Computed values

We ran GGA-PBEsol on MgGeNBi in P3m1 and found that its volume is 21 Å³/atom.
When SnSi3 in R3m is calculated with r²SCAN, the lowest optical phonon at the zone centre (negative if imaginary) is 83.59 cm⁻¹.